DFT (r2SCAN) gives calcium metaborate-I an electronic permittivity by r2SCAN of 2.73.
VASP (PBE, half hole) predicts that the O-bridged dimer structure H₃CO-Si-O-Si-NH₂ has a O 1s shift of 0.34 eV and a Si 2p shift of the right atom of 1.36 eV.
DFT (r2SCAN) gives Pd₂Pt₄Si₃ in C2/m a density of 12.90 g/cm³, an energy above competing phases of 23 meV/atom, a cohesive energy of 5.71 eV/atom and a states at Fermi level of 0.27 per eV per atom.
VASP (PBEsol with hybrid band edges) gives BP grown in a hydrogen ambient (10^−2 bar, 1100 °C, anion share 0.5) with Be at a doping level of 10^19.2 cm⁻³ and given a post-growth anneal at 925 °C a log10 of the holes per cm³ of 19.10, an acceptor level of 0.0792 eV, a log10 of the solubility per cm³ of 18.90 and a supersaturation of 0.172 eV.
HSE06+D3 predicts that GaS in R-3m has a net moment of 0.0 μB per atom.
DFT (r2SCAN) predicts that NaTmF₄ in I4₁/amd has a volume of 12 Å³ per atom.
DFT-PBE gives LaN2 in I4/mcm a net moment of 0.0 μB per atom.
r²SCAN+rVV10 gives AgSb₂Te₄ in R3̄m a net moment of 0.0 μB per atom.
DFT-PBE gives BaAlGe in P6̄m2 a volume of 29 Å³ per atom.
DFT (r2SCAN) predicts that TiMoRu2As2 in P21/m has a theoretical band gap of 0.0 eV.
HSE06, with the vacuum from r²SCAN+rVV10 gives the (101̄0) face of AuGaO₂ in P6₃/mmc (against: TiO2) an ionisation energy by HSE06 of 5.50 eV and an electron affinity by HSE06 of 4.44 eV.
DD-RSH-CAM gives Be₂TeSe in P4̄m2 a theoretical band gap by DD-RSH-CAM of 2.79 eV.